DFT results

When a Zn atom (neighbours O at 1.85, 1.87 and 1.99 Å; nearest metal Zn at 3.08 Å; 4.14 Å from the defect) at an O vacancy (charge +1; the missing O was bonded to 4 Zn; nearest metals Zn at 1.8 Å, Zn at 2.2 Å, Zn at 2.2 Å, Zn at 2.5 Å and Zn at 3.3 Å) in a-GaZnO (Ga:Zn = 1:2) is calculated with HSE06 on r2SCAN geometries (remark: a learned potential made the glass; it may ionize in a larger cell; this form is never the stable one in HSE06), the net s spin on the atom (in its PAW sphere) is 0.004 electrons, the net p spin on the atom (in its PAW sphere) is 0.002 electrons and the net d spin on the atom (in its PAW sphere) is 0.001 electrons.
We ran r²SCAN on a Ga atom (neighbours O at 1.86, 1.87 and 1.93 Å; nearest metal Ga at 3.04 Å; 1.7 Å from the defect) with the most spin in its sphere at an O vacancy (charge +1; the missing O was bonded to 1 In and 2 Ga; nearest metals Ga at 1.7 Å, In at 2.1 Å, Ga at 2.6 Å, Ga at 2.6 Å and Ga at 3.4 Å) in amorphous In-Ga-Zn oxide (In:Ga:Zn = 2:3:1) (remark: a learned potential made the glass; this form is never the stable one in HSE06) and found that its net s spin on the atom (in its PAW sphere) is 0.130 electrons, its net p spin on the atom (in its PAW sphere) is 0.109 electrons and its net d spin on the atom (in its PAW sphere) is 0.006 electrons.
We ran LAK on r2SCAN geometries on an In atom (neighbours O at 2.10, 2.11, 2.17 and 2.41 Å; nearest metal Zn at 2.98 Å; 2.06 Å from the defect) with the most spin in its sphere at an O vacancy (charge +1; the missing O was bonded to 2 In and 1 Ga; nearest metals In at 2.1 Å, In at 2.2 Å, Ga at 3.0 Å, In at 3.2 Å and Ga at 3.5 Å) in amorphous InGaZnO4 (remark: a learned potential made the glass; it may ionize in a larger cell; this form is never the stable one in HSE06) and found that its net s spin on the atom (in its PAW sphere) is 0.156 electrons, its net p spin on the atom (in its PAW sphere) is 0.081 electrons and its net d spin on the atom (in its PAW sphere) is -0.006 electrons.
We ran HSE06 on r2SCAN geometries on an In atom (neighbours O at 2.02, 2.06, 2.15 and 2.17 Å; H at 2.40 Å; nearest metal In at 3.20 Å; 2.4 Å from the defect) at an O vacancy holding one H (charge 0; as H on metal; the missing O was bonded to 2 In, 1 Ga and 1 Zn; nearest metals Ga at 1.9 Å, In at 2.4 Å, Zn at 2.5 Å, In at 2.6 Å and In at 3.6 Å) in amorphous In-Ga-Zn oxide (In:Ga:Zn = 3:2:1) (remark: a learned potential made the glass; it may ionize in a larger cell; this form is never the stable one in HSE06) and found that its net s spin on the atom (in its PAW sphere) is 0.002 electrons, its net p spin on the atom (in its PAW sphere) is 0.004 electrons and its net d spin on the atom (in its PAW sphere) is 0.003 electrons.
When a Zn atom (neighbours O at 1.87, 1.90 and 1.91 Å; nearest metal Ga at 3.03 Å; 2.11 Å from the defect) at an O vacancy (charge +1; the missing O was bonded to 1 Ga and 3 Zn; nearest metals Ga at 1.8 Å, Zn at 2.1 Å, Zn at 2.7 Å, Ga at 2.8 Å and Zn at 3.1 Å) in a-GaZnO (Ga:Zn = 1:1) is calculated with HSE06 on r2SCAN geometries (remark: a learned potential made the glass; this form is never the stable one in HSE06), the net s spin on the atom (in its PAW sphere) is 0.001 electrons, the net p spin on the atom (in its PAW sphere) is 0.007 electrons and the net d spin on the atom (in its PAW sphere) is 0.008 electrons.
We ran HSE06 on r2SCAN geometries on a Zn atom (neighbours O at 1.86, 1.87 and 1.94 Å; nearest metal Zn at 2.78 Å; 2.64 Å from the defect) at interstitial H (charge 0; as H on metal; nearest metals Zn at 1.7 Å, Zn at 2.6 Å, Ga at 2.9 Å, Ga at 3.2 Å and Zn at 3.3 Å) in amorphous phase of In-Ga-Zn-O with 1:2:1 cation stoichiometry (remark: a learned potential made the glass; the structure isn't a minimum in HSE06; this form is never the stable one in HSE06) and found that its net s spin on the atom (in its PAW sphere) is -0.004 electrons, its net p spin on the atom (in its PAW sphere) is -0.004 electrons and its net d spin on the atom (in its PAW sphere) is 0.002 electrons.
We ran HSE06 on r2SCAN geometries on an In atom (neighbours O at 2.13, 2.16, 2.18, 2.18 and 2.23 Å; nearest metal Zn at 2.92 Å; 2.5 Å from the defect) at an O vacancy (charge +1; the missing O was bonded to 2 In and 2 Zn; nearest metals In at 2.0 Å, Zn at 2.0 Å, In at 2.5 Å, Zn at 2.6 Å and Zn at 3.5 Å) in amorphous phase of In-Ga-Zn-O with 1:1:2 cation stoichiometry (remark: a learned potential made the glass; this form is never the stable one in HSE06) and found that its net s spin on the atom (in its PAW sphere) is -0.001 electrons, its net p spin on the atom (in its PAW sphere) is 0.000 electrons and its net d spin on the atom (in its PAW sphere) is 0.001 electrons.
We ran r²SCAN on a Zn atom (neighbours O at 2.01, 2.07 and 2.11 Å; H at 1.70 Å; nearest metal Zn at 2.61 Å; 1.7 Å from the defect) at an O vacancy holding one H (charge 0; as H on metal; the missing O was bonded to 4 Zn; nearest metals Zn at 1.7 Å, Zn at 2.1 Å, Zn at 2.2 Å, Zn at 2.7 Å and Ga at 3.2 Å) in amorphous Ga-Zn oxide (Ga:Zn = 1:5) (remark: a learned potential made the glass; it may ionize in a larger cell; this form is never the stable one in HSE06) and found that its net s spin on the atom (in its PAW sphere) is 0.023 electrons, its net p spin on the atom (in its PAW sphere) is 0.026 electrons and its net d spin on the atom (in its PAW sphere) is 0.011 electrons.
We ran r²SCAN on an In atom (neighbours O at 2.11, 2.13, 2.13 and 2.19 Å; nearest metal In at 3.25 Å; 2.06 Å from the defect) with the most spin in its sphere at an O vacancy (charge +1; the missing O was bonded to 4 In; nearest metals In at 2.1 Å, In at 2.1 Å, In at 2.4 Å, In at 2.4 Å and Ga at 3.8 Å) in a-InGaO (In:Ga = 2:1) (remark: a learned potential made the glass; it may ionize in a larger cell) and found that its net s spin on the atom (in its PAW sphere) is 0.058 electrons, its net p spin on the atom (in its PAW sphere) is 0.042 electrons and its net d spin on the atom (in its PAW sphere) is 0.010 electrons.
We ran r²SCAN on an In atom (neighbours O at 2.05, 2.12, 2.14, 2.18 and 2.53 Å; nearest metal Zn at 3.13 Å; 2.11 Å from the defect) at an O vacancy (charge +1; the missing O was bonded to 1 In, 1 Ga and 1 Zn; nearest metals Ga at 1.7 Å, Zn at 1.9 Å, In at 2.1 Å, In at 3.2 Å and Ga at 3.3 Å) in amorphous In-Ga-Zn oxide (In:Ga:Zn = 4:2:3) (remark: a learned potential made the glass; this form is never the stable one in HSE06) and found that its net s spin on the atom (in its PAW sphere) is 0.001 electrons, its net p spin on the atom (in its PAW sphere) is 0.005 electrons and its net d spin on the atom (in its PAW sphere) is 0.008 electrons.
We ran HSE06 on r2SCAN geometries on an O atom (neighbours Ga at 1.93 Å (which has 5 O), Ga at 1.97 Å (4 O), Ga at 1.97 Å (5 O), Zn at 2.09 Å (4 O); 3.61 Å from the defect) at an O vacancy holding one H (charge 0; as H on metal; the missing O was bonded to 1 In, 2 Ga and 1 Zn; nearest metals Ga at 1.8 Å, Zn at 2.1 Å, In at 2.3 Å, Ga at 2.5 Å and Ga at 3.5 Å) in amorphous In-Ga-Zn oxide (In:Ga:Zn = 1:4:1) (remark: a learned potential made the glass; it may ionize in a larger cell; this form is never the stable one in HSE06) and found that its net s spin on the atom (in its PAW sphere) is 0.011 electrons and its net p spin on the atom (in its PAW sphere) is 0.044 electrons.
We ran LAK on r2SCAN geometries on an In atom (neighbours O at 2.02, 2.07, 2.18 and 2.42 Å; nearest metal In at 3.15 Å; 2.07 Å from the defect) with the most spin in its sphere at an O vacancy (charge +1; the missing O was bonded to 4 In; nearest metals In at 1.9 Å, In at 2.1 Å, In at 2.3 Å, In at 2.8 Å and Zn at 3.8 Å) in amorphous phase of In-Ga-Zn-O with 3:1:1 cation stoichiometry (remark: a learned potential made the glass; the structure isn't a minimum in HSE06; this form is never the stable one in HSE06) and found that its net s spin on the atom (in its PAW sphere) is 0.072 electrons, its net p spin on the atom (in its PAW sphere) is 0.074 electrons and its net d spin on the atom (in its PAW sphere) is 0.004 electrons.
We ran LAK on r2SCAN geometries on a Zn atom (neighbours O at 1.90, 1.94, 2.02 and 2.04 Å; nearest metal Ga at 2.88 Å; 4.12 Å from the defect) at interstitial H (charge 0; as H on metal; nearest metals Zn at 1.7 Å, In at 2.3 Å, Zn at 2.5 Å, Ga at 2.6 Å and Ga at 3.2 Å) in amorphous phase of In-Ga-Zn-O with 1:3:6 cation stoichiometry (remark: a learned potential made the glass; the structure isn't a minimum in HSE06; this form is never the stable one in HSE06) and found that its net s spin on the atom (in its PAW sphere) is 0.000 electrons, its net p spin on the atom (in its PAW sphere) is 0.006 electrons and its net d spin on the atom (in its PAW sphere) is 0.017 electrons.
We ran LAK on r2SCAN geometries on an In atom (neighbours O at 2.08, 2.11, 2.12, 2.14 and 2.18 Å; nearest metal Zn at 3.01 Å; 4.72 Å from the defect) at an O vacancy (charge +1; the missing O was bonded to 4 Zn; nearest metals Zn at 1.9 Å, Zn at 1.9 Å, Zn at 2.7 Å, Zn at 2.7 Å and Zn at 3.4 Å) in amorphous phase of In-Ga-Zn-O with 1:1:4 cation stoichiometry (remark: a learned potential made the glass; it may ionize in a larger cell; this form is never the stable one in HSE06) and found that its net s spin on the atom (in its PAW sphere) is 0.002 electrons, its net p spin on the atom (in its PAW sphere) is -0.001 electrons and its net d spin on the atom (in its PAW sphere) is 0.001 electrons.
When a Ga atom (neighbours O at 1.84, 1.93, 1.93, 1.94 and 2.15 Å; nearest metal Ga at 2.87 Å; 2.54 Å from the defect) at interstitial H (charge 0; as H on metal; nearest metals Zn at 1.8 Å, Zn at 2.3 Å, Ga at 2.5 Å, Ga at 2.9 Å and Ga at 3.1 Å) in a-GaZnO (Ga:Zn = 5:1) is calculated with r²SCAN (remark: a learned potential made the glass; this form is never the stable one in HSE06), the net s spin on the atom (in its PAW sphere) is -0.002 electrons, the net p spin on the atom (in its PAW sphere) is -0.003 electrons and the net d spin on the atom (in its PAW sphere) is 0.000 electrons.
When a Zn atom (neighbours O at 1.91, 2.00 and 2.03 Å; nearest metal Zn at 2.79 Å; 2.1 Å from the defect) at an O vacancy (charge +1; the missing O was bonded to 4 Zn; nearest metals Zn at 1.8 Å, Zn at 2.1 Å, Zn at 2.3 Å, Zn at 2.6 Å and Zn at 3.6 Å) in amorphous In-Zn oxide (In:Zn = 1:5) is calculated with r²SCAN (remark: a learned potential made the glass; it may ionize in a larger cell; this form is never the stable one in HSE06), the net s spin on the atom (in its PAW sphere) is 0.005 electrons, the net p spin on the atom (in its PAW sphere) is 0.012 electrons and the net d spin on the atom (in its PAW sphere) is 0.018 electrons.
We ran r²SCAN on an O atom (neighbours Ga at 1.82 Å (which has 3 O), Ga at 1.93 Å (4 O), Zn at 2.11 Å (4 O); 1.92 Å from the defect) at an O vacancy (charge +1; the missing O was bonded to 3 Ga; nearest metals Ga at 1.7 Å, Ga at 1.8 Å, Ga at 1.9 Å, Zn at 3.5 Å and Zn at 3.5 Å) in amorphous phase of In-Ga-Zn-O with 1:3:2 cation stoichiometry (remark: a learned potential made the glass; this form is never the stable one in HSE06) and found that its net s spin on the atom (in its PAW sphere) is 0.007 electrons and its net p spin on the atom (in its PAW sphere) is 0.080 electrons.
When a Ga atom (neighbours O at 1.82, 1.88, 1.88 and 1.88 Å; nearest metal Ga at 3.02 Å; 4.72 Å from the defect) at an O vacancy holding one H (charge 0; as H on metal; the missing O was bonded to 1 In and 2 Ga; nearest metals Ga at 1.9 Å, In at 2.1 Å, Ga at 2.1 Å, Ga at 3.1 Å and Ga at 3.6 Å) in a-InGaO (In:Ga = 1:5) is calculated with r²SCAN (remark: a learned potential made the glass; this form is never the stable one in HSE06), the net s spin on the atom (in its PAW sphere) is 0.006 electrons, the net p spin on the atom (in its PAW sphere) is 0.006 electrons and the net d spin on the atom (in its PAW sphere) is 0.002 electrons.
We ran r²SCAN on an O atom (neighbours Ga at 1.86 Å (which has 3 O), Ga at 1.88 Å (4 O), Ga at 1.90 Å (5 O); 2.98 Å from the defect) at an O vacancy (charge +1; the missing O was bonded to 4 Ga; nearest metals Ga at 1.8 Å, Ga at 2.2 Å, Ga at 2.2 Å, Ga at 2.3 Å and Ga at 3.4 Å) in amorphous Ga₂O₃ (remark: a learned potential made the glass; this form is never the stable one in HSE06) and found that its net s spin on the atom (in its PAW sphere) is 0.004 electrons and its net p spin on the atom (in its PAW sphere) is 0.055 electrons.
When a Ga atom (neighbours O at 1.81, 1.83 and 1.84 Å; nearest metal In at 2.81 Å; 2.96 Å from the defect) at an O vacancy holding one H (charge 0; as H on metal; the missing O was bonded to 3 In and 1 Ga; nearest metals Ga at 1.8 Å, In at 2.2 Å, In at 2.4 Å, In at 2.8 Å and Ga at 3.0 Å) in a-InGaO (In:Ga = 1:2) is calculated with r²SCAN (remark: a learned potential made the glass; this form is never the stable one in HSE06), the net s spin on the atom (in its PAW sphere) is 0.050 electrons, the net p spin on the atom (in its PAW sphere) is 0.078 electrons and the net d spin on the atom (in its PAW sphere) is 0.020 electrons.
We ran r²SCAN on an O atom (neighbours Zn at 2.04 Å (which has 5 O), In at 2.07 Å (3 O), In at 2.18 Å (6 O), In at 2.27 Å (6 O); 2.77 Å from the defect) at an O vacancy (charge +1; the missing O was bonded to 1 In and 2 Zn; nearest metals In at 1.4 Å, Zn at 2.5 Å, Zn at 2.8 Å, In at 3.0 Å and Zn at 3.2 Å) in amorphous phase of In-Ga-Zn-O with 2:1:3 cation stoichiometry (remark: a learned potential made the glass; this form is never the stable one in HSE06) and found that its net s spin on the atom (in its PAW sphere) is 0.005 electrons and its net p spin on the atom (in its PAW sphere) is 0.077 electrons.
We ran r²SCAN on an O atom (neighbours Ga at 2.06 Å (which has 4 O), In at 2.12 Å (6 O), In at 2.27 Å (5 O), In at 2.29 Å (7 O); 3.04 Å from the defect) at an O vacancy (charge +1; the missing O was bonded to 1 In and 2 Ga; nearest metals Ga at 1.7 Å, Ga at 1.8 Å, In at 2.5 Å, In at 3.5 Å and In at 3.8 Å) in a-InGaO (In:Ga = 1:1) (remark: a learned potential made the glass; this form is never the stable one in HSE06) and found that its net s spin on the atom (in its PAW sphere) is 0.005 electrons and its net p spin on the atom (in its PAW sphere) is 0.051 electrons.
We ran HSE06 on r2SCAN geometries on an In atom (neighbours O at 2.08, 2.10, 2.13, 2.17 and 2.21 Å; nearest metal In at 3.23 Å; 4.84 Å from the defect) at an O vacancy (charge +1; the missing O was bonded to 2 In and 1 Zn; nearest metals In at 2.0 Å, Zn at 2.1 Å, In at 2.3 Å, In at 3.1 Å and Zn at 3.8 Å) in a-InZnO (In:Zn = 1:1) (remark: a learned potential made the glass; it may ionize in a larger cell; this form is never the stable one in HSE06) and found that its net s spin on the atom (in its PAW sphere) is 0.002 electrons, its net p spin on the atom (in its PAW sphere) is 0.001 electrons and its net d spin on the atom (in its PAW sphere) is 0.001 electrons.
We ran r²SCAN on an In atom (neighbours O at 2.09, 2.10, 2.17, 2.22, 2.23 and 2.62 Å; nearest metal Zn at 2.97 Å; 5.44 Å from the defect) at an O vacancy (charge +1; the missing O was bonded to 2 In and 2 Zn; nearest metals In at 1.8 Å, Zn at 2.3 Å, Zn at 2.6 Å, In at 2.6 Å and Zn at 3.3 Å) in a-InZnO (In:Zn = 2:1) (remark: a learned potential made the glass; it may ionize in a larger cell; this form is never the stable one in HSE06) and found that its net s spin on the atom (in its PAW sphere) is 0.002 electrons, its net p spin on the atom (in its PAW sphere) is 0.000 electrons and its net d spin on the atom (in its PAW sphere) is 0.000 electrons.